DFT results

SG4 run on Hf2ZnC (space group R-3m, no. 166), (11-20) face, 4.9 Å thick layer finished: work function = 3.47 eV
DFT (LDA) run on MgCo4Sn6 (space group I-42m, no. 121), (001) face, 14.0 Å thick layer finished: work function = 4.65 eV
hybrid DFT (HSE06) run on Hf3NbAl2C2 (space group P3m1), (11-20) surface, 6.4 Å film finished: work function = 3.20 eV
r2SCAN+D3(BJ) run on WSeTe (space group C2/m, no. 12), ultrathin sheet, 4-layer stack finished: work function = 4.70 eV
DFT-PBEsol run on La2Sc2Ge2N (space group I4/mmm, no. 139), (100) face, 10.9 Å thick layer finished: work function = 3.07 eV
hybrid DFT (HSE06) run on AuAg2In (space group I4/mmm), (100) surface, 8.2 Å film finished: work function = 4.36 eV
DFT (r2SCAN) run on Cu2P, (111) surface slab, approximately 12 Å thick, with Ir on the outermost Cu sites finished: work function = 5.17 eV
hybrid DFT (HSE06) run on In3Se (space group R-3m, no. 166), (10-10) face, 6.8 Å thick layer finished: work function = 3.95 eV